Computed values

At the transition-state theory on optB88-vdW//r2SCAN+rVV10 level, the reaction [C8H17O3P]H* + Ru(EtCp)2 → [C8H17O3P]Ru(EtCp)* + EtCpH (Ru(EtCp)2 = bis(ethylcyclopentadienyl)ruthenium) at a full inhibitor layer of octylphosphonic acid (bound by OctPO3H2 + NH2* → PC8H18O3* + NH3; 4.3 per nm²), less one molecule per cell, on amorphous Si3N4 with 4.3 NH2 and 4.3 NH per nm² (1.16 nm² cell, gas at 10 Pa) (remark: not checked against measurements; its edge-sharing tetrahedra may be unusually reactive; one patch of a glass that a learned potential made; the reference layer relaxed to a lower form; the separated products may be too high; the slab has a lower form; with estimated vibrations) shows a Arrhenius activation energy of desorption of the gaseous product (250 °C) of 1.91 eV and a log10 of the rate constant of desorption of the gaseous product in s⁻¹ (250 °C) of 0.3.